{"formula": "Cs3IrH6", "sg": "Fm-3m, cubic", "xc": "PBEsol", "minimum optical phonon frequency ω_min at the Γ point (imaginary modes negative) [cm^-1]": 61.93}
{"formula": "Y2IrSi", "sg": "Amm2, orthorhombic", "xc": "PET-OMat-S (machine-learned potential)", "minimum optical phonon frequency ω_min at the Γ point (imaginary modes negative) [cm^-1]": 94.33}
{"formula": "Y2Ni2Se", "sg": "R-3m", "xc": "PET-OMat-S (machine-learned potential)", "minimum optical phonon frequency ω_min at the Γ point (imaginary modes negative) [cm^-1]": 92.33}
{"formula": "SrPt2GaGe", "sg": "P4/nmm", "xc": "PBEsol", "minimum optical phonon frequency ω_min at the Γ point (imaginary modes negative) [cm^-1]": 42.56}
{"formula": "Sc2FePt", "sg": "P4/mmm, tetragonal", "xc": "PET-OMat-S (machine-learned potential)", "minimum optical phonon frequency ω_min at the Γ point (imaginary modes negative) [cm^-1]": 133.4}
{"formula": "Pd2SnSe3", "sg": "P-3m1, trigonal", "xc": "PBEsol", "minimum optical phonon frequency ω_min at the Γ point (imaginary modes negative) [cm^-1]": 72.86}
{"formula": "Fe4CoSi", "sg": "P4/mmm, tetragonal", "xc": "PBEsol", "minimum optical phonon frequency ω_min at the Γ point (imaginary modes negative) [cm^-1]": 150.9}
{"formula": "V3Rh2", "sg": "I4/mmm, tetragonal", "xc": "PET-MAD-S 1.6 (machine-learned potential)", "minimum optical phonon frequency ω_min at the Γ point (imaginary modes negative) [cm^-1]": 100.8}
{"formula": "SrMgPd2Ga", "sg": "I-4m2, tetragonal", "xc": "PBEsol", "minimum optical phonon frequency ω_min at the Γ point (imaginary modes negative) [cm^-1]": 97.66}
{"formula": "PtPd3P", "sg": "C2/m", "xc": "PET-MAD-S 1.6 (machine-learned potential)", "minimum optical phonon frequency ω_min at the Γ point (imaginary modes negative) [cm^-1]": 14.62}
{"formula": "Li2PtO3", "sg": "C2/m, monoclinic", "xc": "PBEsol", "minimum optical phonon frequency ω_min at the Γ point (imaginary modes negative) [cm^-1]": 147.1}
{"formula": "Cs4TlCl5", "sg": "I4, tetragonal", "xc": "PBEsol", "minimum optical phonon frequency ω_min at the Γ point (imaginary modes negative) [cm^-1]": 34.08}